crystal & case & method & remark & ε(0/-1) − E_VBM (monoclinic HfO2) [eV] \\
\hline
hydrogen interstitial near the interface between monoclinic HfO2(001) and amorphous SiO2 & 4.4 Å into the amorphous SiO2 from interface 2, bonded to 1 O at charge +1, bonded to 1 Si at charge -1 & DFT (r2SCAN) & one site in one model; a metastable level in HSE06; the same calculation in HSE06 missed its lab check & 1.84 \\